DFT results

compound; system; functional; remark; result
a-In–Ga–Zn–O with cation ratio In:Ga:Zn = 10:1:1; "O atom (bonded to 3 In; 2.77 Å from the defect) at two interstitial H from a split H2 (charge 0; as one H on metal and a hydroxyl; the metals nearest to either H are In at 1.9 Å, In at 2.0 Å, In at 2.5 Å, In at 2.6 Å and In at 2.7 Å)"; LAK on r²SCAN geometries; "such values missed their lab check; a learned potential made the glass"; ¹⁷O NMR quadrupolar coupling parameter C_Q 4.52 MHz
amorphous indium gallium oxide with an atomic In:Ga ratio of 2:1; "O atom (bonded to 4 In; 3.77 Å from the defect) (the higher in coupling of 2 such) at an O vacancy with one H 4.3 Å away (charge -1; as H on metal; the missing O was bonded to 2 In and 1 Ga; the metals nearest to the vacant site are In at 1.8 Å, In at 2.0 Å, In at 2.2 Å, In at 2.3 Å and In at 3.8 Å)"; r²SCAN; "such values missed their lab check; a learned potential made the glass; it may ionize in a larger cell; metals trap two of the electrons, and in HSE06 such forms are almost never as stable as charge +1"; "¹⁷O NMR quadrupolar coupling parameter C_Q 1.50 MHz; quadrupolar asymmetry 0.78"
amorphous In-Ga-Zn oxide (In:Ga:Zn = 1:4:1); O atom (bonded to 3 Ga at 1.85 to 1.96 Å), defect-free, quenched sample 4; r²SCAN with semicore states; "such values missed their lab check; a learned potential made the glass"; ¹⁷O NMR quadrupolar coupling parameter C_Q 5.32 MHz
amorphous In-Ga-Zn oxide (In:Ga:Zn = 5:1:6); "O atom (bonded to 1 In and 3 Zn; 2.96 Å from the defect) at an O vacancy holding one H (charge +1; as H on metal; the missing O was bonded to 1 In and 2 Zn; nearest metals Zn at 1.9 Å, Zn at 2.0 Å, In at 2.3 Å, Zn at 2.8 Å and Zn at 3.1 Å)"; r²SCAN; "such values missed their lab check; a learned potential made the glass; includes a lasting rearrangement of the glass"; "¹⁷O NMR quadrupolar coupling parameter C_Q -1.94 MHz; quadrupolar asymmetry 0.71"
a-In–Ga–Zn–O with cation ratio In:Ga:Zn = 5:1:3; "O atom (bonded to 2 In and 1 Zn; 3.02 Å from the defect) at interstitial H (charge +1; as a hydroxyl; nearest metals Zn at 2.3 Å, Zn at 2.4 Å, Zn at 2.6 Å, In at 2.8 Å and Zn at 3.0 Å)"; LAK on r²SCAN geometries; "such values missed their lab check; a learned potential made the glass"; ¹⁷O NMR quadrupolar coupling parameter C_Q 4.05 MHz
amorphous gallium zinc oxide with an atomic Ga:Zn ratio of 5:1; "O atom (bonded to 2 Ga and 1 Zn; 2.82 Å from the defect) at an O vacancy holding two H (charge 0; as two H on metals; the missing O was bonded to 3 Ga; nearest metals Ga at 1.9 Å, Ga at 2.1 Å, Ga at 2.6 Å, Ga at 3.0 Å and Ga at 3.4 Å)"; r²SCAN; "such values missed their lab check; a learned potential made the glass; the sign means little, as η is near 1"; "¹⁷O NMR quadrupolar coupling parameter C_Q 5.42 MHz; quadrupolar asymmetry 0.92"
amorphous gallium zinc oxide with an atomic Ga:Zn ratio of 1:1; "O atom (bonded to 2 Ga and 1 Zn; 2.85 Å from the defect) at an O vacancy (charge 0; the missing O was bonded to 1 Ga and 2 Zn; nearest metals Ga at 1.4 Å, Zn at 1.5 Å, Zn at 1.8 Å, Ga at 3.3 Å and Ga at 3.4 Å)"; r²SCAN; "such values missed their lab check; a learned potential made the glass; the sign means little, as η is near 1"; "¹⁷O NMR quadrupolar coupling parameter C_Q 4.32 MHz; quadrupolar asymmetry 0.94"
amorphous In-Zn oxide (In:Zn = 1:2); "O atom (bonded to 3 In and 1 Zn; to 2 In and 2 Zn without the defect; 1.91 Å from the defect) at an O vacancy holding two H (charge 0; as two H on metals; the missing O was bonded to 1 In and 3 Zn; nearest metals Zn at 1.8 Å, In at 1.8 Å, Zn at 2.2 Å, Zn at 2.7 Å and In at 3.2 Å)"; LAK on r²SCAN geometries; "such values missed their lab check; a learned potential made the glass; the sign means little, as η is near 1"; ¹⁷O NMR quadrupolar coupling parameter C_Q -2.31 MHz
amorphous gallium zinc oxide with an atomic Ga:Zn ratio of 1:2; "O atom (bonded to 1 Ga and 3 Zn; 3.34 Å from the defect) at interstitial H (charge +1; as a hydroxyl; nearest metals Zn at 2.5 Å, Ga at 2.5 Å, Zn at 2.6 Å, Zn at 2.9 Å and Zn at 3.1 Å)"; r²SCAN; "such values missed their lab check; a learned potential made the glass"; "¹⁷O NMR quadrupolar coupling parameter C_Q -2.65 MHz; quadrupolar asymmetry 0.27"
amorphous Ga-Zn oxide (Ga:Zn = 2:1); "O atom (bonded to 1 Ga and 2 Zn; 3.83 Å from the defect) at an O vacancy with one H 3.4 Å away (charge +1; as H on metal; the missing O was bonded to 2 Ga and 1 Zn; the metals nearest to the vacant site are Ga at 1.7 Å, Ga at 2.0 Å, Zn at 2.1 Å, Ga at 3.3 Å and Zn at 3.4 Å)"; HSE06 on r²SCAN geometries; "such values missed their lab check; a learned potential made the glass"; ¹⁷O NMR quadrupolar coupling parameter C_Q 5.78 MHz
a-In–Ga–Zn–O with cation ratio In:Ga:Zn = 2:3:1; O atom (bonded to 2 In and 1 Zn at 1.88 to 2.09 Å), non-defective cell, melt-quench realization 4; r²SCAN with semicore states; "such values missed their lab check; a learned potential made the glass"; ¹⁷O NMR quadrupolar coupling parameter C_Q 6.00 MHz
amorphous In₂O₃ (a-In₂O₃); "O atom (bonded to 4 In; 3.48 Å from the defect) (the lower in coupling of 2 such) at an O vacancy (charge +2; the missing O was bonded to 3 In; nearest metals In at 2.2 Å, In at 2.3 Å, In at 2.4 Å, In at 3.1 Å and In at 3.2 Å)"; LAK on r²SCAN geometries; "such values missed their lab check; a learned potential made the glass"; ¹⁷O NMR quadrupolar coupling parameter C_Q -2.36 MHz
amorphous Ga2O3; O atom (bonded to 3 Ga at 1.81 to 2.03 Å), defect-free, quenched sample 7; LAK on r²SCAN geometries; "such values missed their lab check; a learned potential made the glass"; ¹⁷O NMR quadrupolar coupling parameter C_Q 5.83 MHz
amorphous In-Ga oxide (In:Ga = 1:5); "O atom (bonded to 3 Ga; 3.66 Å from the defect) at interstitial H (charge +1; as a hydroxyl; nearest metals Ga at 2.3 Å, Ga at 2.5 Å, Ga at 2.7 Å, In at 2.9 Å and In at 3.1 Å)"; r²SCAN; "such values missed their lab check; a learned potential made the glass"; "¹⁷O NMR quadrupolar coupling parameter C_Q 3.93 MHz; quadrupolar asymmetry 0.45"
a-In–Ga–Zn–O with cation ratio In:Ga:Zn = 3:2:1; "O atom (bonded to 3 In; 3.76 Å from the defect) at an O vacancy holding one H (charge -1; as H on metal; the missing O was bonded to 1 In, 2 Ga and 1 Zn; nearest metals Ga at 1.8 Å, In at 1.9 Å, Ga at 2.3 Å, Zn at 2.3 Å and Ga at 3.5 Å)"; HSE06 on r²SCAN geometries; "such values missed their lab check; a learned potential made the glass; metals trap two of the electrons, and in HSE06 such forms are almost never as stable as charge +1"; ¹⁷O NMR quadrupolar coupling parameter C_Q -4.99 MHz
a-In–Ga–Zn–O with cation ratio In:Ga:Zn = 2:1:3; "O atom (bonded to 1 In and 3 Zn; 2.61 Å from the defect) at interstitial H (charge -1; as H on metal; nearest metals In at 1.8 Å, Zn at 2.4 Å, Zn at 2.5 Å, In at 2.8 Å and Zn at 3.0 Å)"; LAK on r²SCAN geometries; "such values missed their lab check; a learned potential made the glass; usually not the lowest form at this charge; the sign means little, as η is near 1"; ¹⁷O NMR quadrupolar coupling parameter C_Q -1.66 MHz